Calculated properties

[rev-vdW-DF2] N(ads) on the Si-terminated (10-12) face of NbSi2, the most weakly bound atom of an adsorbed layer of 4.9 N atoms/nm² (5 per cell), with the others left on the surface, most stable site: height of N above the clean surface's top atoms = 0.19 Å, distance from N to the nearest Si = 1.73 Å, distance from N to the nearest Nb = 2.26 Å, distance from N to the nearest other N of the layer = 2.56 Å, Bader charge of N = -2.08 e